crystal	space group	case	functional	remark	result
a free-standing (001) film of 3 cation layers cut from polar orthorhombic (Pca21) HfO2	-	polar axis c, with 2 H2O taken up on each face and 1 × (H⁺ taken off on the positive face and H⁺ added on the negative face) per 26 Å² cell	LDA on r²SCAN+rVV10 geometries	not checked against measurements	E_surf (mean of both faces, relative to the crystal and free H2O at 0 K) -0.62 J/m^2; E − E_ref (ref.: bulk monoclinic P21/c with isolated H2O at 0 K) -289.8 meV per cation; parent bulk phase energy with the monoclinic (P21/c) bulk set to zero 48.6 meV per cation; reaction energy per cell of the bare film taking up H2O (negative when exothermic) -10.373 eV
a free-standing (111) film of 5 cation layers cut from cubic (Fm-3m) ZrO2	-	at +1.5% biaxial strain, bare, held to its symmetry	one-shot HSE06 on r²SCAN+rVV10 orbitals and geometries	not checked against measurements; keeps its phase only while its symmetry is held	E_surf (mean of both faces, relative to the equally strained crystal) 1.10 J/m^2; E − E_bulk(monoclinic P21/c, unstrained) 509.9 meV per cation
Pca2_1 Hf0.5Zr0.5O2 (101) slab in vacuum (8 cation layers)	-	polar axis c, Hf and Zr in alternate planes, in-plane lattice relaxed, with areas as cut, with 1 × (OH⁻ added on the positive face and H⁺ added on the negative face) per 37 Å² cell	one-shot HSE06 on r²SCAN+rVV10 orbitals and geometries	not checked against measurements	E_surf (mean of both faces, relative to the crystal and free H2O at 0 K) 1.11 J/m^2; E − E_ref (ref.: bulk monoclinic P21/c with isolated H2O at 0 K) 385.2 meV per cation; parent bulk phase energy with the monoclinic (P21/c) bulk set to zero 66.1 meV per cation
Rh	Fm-3m, cubic	(223) facet, unreconstructed (111) vicinal	RPBE on rescaled PBEsol geometries	not checked against measurements	E_surf 2.01 J/m^2
a free-standing (01-12) film of 8 cation layers cut from α (corundum, R-3c) Al2O3	-	indexed on a 4.8 × 4.8 × 13.0 Å cell, with 1 NH3 taken up on each face per 24 Å² cell	r²SCAN on r²SCAN+rVV10 geometries	not checked against measurements	E_surf (mean of both faces, relative to the crystal and free NH3 at 0 K) 0.99 J/m^2; E − E(bulk R-3c corundum + free NH3) at 0 K 187.6 meV per cation; energy of adsorption on the initially bare film, per NH3 (negative when energetically favoured) -1.463 eV
(100) slab in vacuum with 4 cation layers cleaved from bulk α-PbO2-type TiO2 (space group Pbcn)	-	hkl relative to a 4.5 Å × 5.5 Å × 4.9 Å cell, unpassivated	HSE06 on r²SCAN+rVV10 geometries	not checked against measurements	E_surf (mean of both faces) 1.28 J/m^2; absolute electrostatic potential energy difference between the vacuum regions on either side of the slab 0.00 eV
a free-standing (0001) film of 6 cation layers cut from wurtzite (P63mc) ZnO	-	2×2 cell, with 2 × (Cl⁻ added on the positive face and H⁺ added on the negative face) per 36 Å² cell	r²SCAN+rVV10	not checked against measurements	E_surf (mean of both faces, relative to the crystal and free HCl at 0 K) 0.25 J/m^2; total energy minus the energies of bulk wurtzite (B4, P63mc) and isolated HCl at 0 K 47.5 meV per cation
a free-standing (10-10) film of 6 cation layers cut from wurtzite (P63mc) GaN	-	2×1 cell, with 1 H2O taken up on each face per 33 Å² cell	one-shot HSE06 on r²SCAN+rVV10 orbitals and geometries	the same calculation in r2SCAN+rVV10 missed its lab check	E_surf (mean of both faces, relative to the crystal and free H2O at 0 K) 0.65 J/m^2; energy of adsorption on the initially bare film, per H2O (negative when energetically favoured) -2.352 eV